Calculated properties

YBCO-124 (Ba2YCu4O8)
functional: LAK
elastic constant C33: 190 GPa
elastic constant C44: 16.2 GPa
elastic constant C66: 56.4 GPa

Mn<sub>3</sub>Al<sub>2</sub>Si<sub>3</sub>O<sub>12</sub> garnet
functional: vdW-DF-cx
bulk modulus: 168 GPa
expt.: bulk modulus 174.2 GPa (spessartine)